With PET-OMat-S (machine-learned potential), we obtain for Co6Pd (C2/m) a minimum optical phonon frequency ω_min at the Γ point (imaginary modes negative) of 117.9 cm⁻¹.

With MACE-MPA-0 (machine-learned potential), we obtain for TiBi2AlO6 (R-3) a minimum optical phonon frequency ω_min at the Γ point (imaginary modes negative) of 85.03 cm⁻¹.

Calculations on InGaAlP3 (P3m1) with DFT (PBE) yield a minimum optical phonon frequency ω_min at the Γ point (imaginary modes negative) of 58.48 cm⁻¹.

With PBE+D3(BJ), we obtain for InBiPCl (R3m) a minimum optical phonon frequency ω_min at the Γ point (imaginary modes negative) of 56.63 cm⁻¹.

With MACE-MPA-0 (machine-learned potential), we obtain for MnFe6 (C2/m) a minimum optical phonon frequency ω_min at the Γ point (imaginary modes negative) of 106.1 cm⁻¹.

With SevenNet-0 (machine-learned potential), we obtain for Ni2GeSi (Pmc21) a minimum optical phonon frequency ω_min at the Γ point (imaginary modes negative) of 89.59 cm⁻¹.

With DFT (PBEsol), we obtain for TiMoN2 (P-6m2) a minimum optical phonon frequency ω_min at the Γ point (imaginary modes negative) of 183.2 cm⁻¹.

Calculations on MoRu2Al (Fm-3m) with DFT (PBEsol) yield a minimum optical phonon frequency ω_min at the Γ point (imaginary modes negative) of 149.3 cm⁻¹.

With DFT (PBEsol), we obtain for Ti5Te2Se2 (C2/m) a minimum optical phonon frequency ω_min at the Γ point (imaginary modes negative) of 94.93 cm⁻¹.

Calculations on TiMoAl4 (P2/m) with PET-OMat-S (machine-learned potential) yield a minimum optical phonon frequency ω_min at the Γ point (imaginary modes negative) of 113.7 cm⁻¹.

Calculations on Ge7C (P3m1) with DFT (PBEsol) yield a minimum optical phonon frequency ω_min at the Γ point (imaginary modes negative) of 48.20 cm⁻¹.

With DFT (PBEsol), we obtain for CoCuAl2 (P4/mmm) a minimum optical phonon frequency ω_min at the Γ point (imaginary modes negative) of 157.2 cm⁻¹.

With Stillinger-Weber (force field), we obtain for HgZn5Te6 (Cm) a minimum optical phonon frequency ω_min at the Γ point (imaginary modes negative) of 53.31 cm⁻¹.

Calculations on Pd2TeSe3 (P21) with DFT (PBEsol) yield a minimum optical phonon frequency ω_min at the Γ point (imaginary modes negative) of 60.99 cm⁻¹.

With DFT-LDA, we obtain for TaNiAl2 (I-4m2) a minimum optical phonon frequency ω_min at the Γ point (imaginary modes negative) of 123.0 cm⁻¹.

Calculations on Co2PAs (Pmn21) with DFT (PBEsol) yield a minimum optical phonon frequency ω_min at the Γ point (imaginary modes negative) of 141.0 cm⁻¹.